Mn2FePb (#123) by DFT (PBEsol) -> atomic volume 14.6 Å³ per atom
Mn2CoB2 (Cmmm) by vdW-DF-cx -> calculated bandgap energy 0.00 eV
Li3UO4 (#139) by HISS -> calculated bandgap energy 5.14 eV
Y2TiInN (P4/mmm) by hybrid DFT (HSE06) -> net spin moment 0.38 μB per atom
PoCl (#12), +0.75% biaxial strain in the (001) plane by HSE06+D3(BJ) -> calculated bandgap energy 1.00 eV
Sc2TeS (P63/mmc) by SCAN -> DOS near E_F (about ±0.2 eV) 0.337 states/eV per atom
CoPdNi4 (P3m1) by WC -> net spin moment 0.76 μB per atom
HfTaNb (I4mm) by DFT (r2SCAN) -> resistivity ρ at 300 K 44.0 μΩ cm